tetragonal ordered Rh2ZnSn0.5Si0.5 (space group P4/mmm, No. 123) by SCAN+rVV10 -> DOS within ~0.4 eV of E_F 0.308 states/eV per atom
triclinic ordered Ge1.5Si5.5C (space group P1, No. 1), N atom occupying a C lattice site (next to 4 Si), 1 in every 4 substituted by DFT-PBEsol -> DOS within ~0.4 eV of E_F 0.160 states/eV per atom
monoclinic ScGe2 (space group C2/c, No. 15), Si atom occupying a Ge lattice site (site 2 of 3), 1 in every 32 substituted by HISS -> DOS within ~0.4 eV of E_F 0.300 states/eV per atom
tetragonal VNi6Si (space group P4/mmm, No. 123), neutral antisite vanadium on the Ni sublattice (next to 8 Ni, 2 Si and 2 V), 32 atoms per supercell by DFT-PBEsol -> DOS within ~0.4 eV of E_F 0.826 states/eV per atom
tetragonal TaNi (space group P4/nmm, No. 129) by DFT-r2SCAN -> DOS within ~0.4 eV of E_F 0.502 states/eV per atom, G_Hill 87.76 GPa, E_VRH 233.3 GPa, single-crystal elastic constant C11 300.2 GPa, single-crystal elastic constant C12 197.4 GPa, single-crystal elastic constant C13 177.3 GPa
orthorhombic ordered W0.625Mo0.375 (space group Pmm2, No. 25), neutral antisite W on the Mo sublattice (next to 4 Mo and 4 W), 32 atoms per supercell by DFT-PBEsol -> DOS within ~0.4 eV of E_F 0.534 states/eV per atom
orthorhombic LaIrZn (space group Pnma, No. 62), neutral antisite La on the Ir sublattice, 24 atoms per supercell by DFT-HSE06 -> DOS within ~0.4 eV of E_F 0.468 states/eV per atom
monoclinic Sr4PSe2 (space group P2_1/m, No. 11), Sb atom occupying a P lattice site, 1 in every 4 substituted by DFT-PBEsol -> DOS within ~0.4 eV of E_F 0.475 states/eV per atom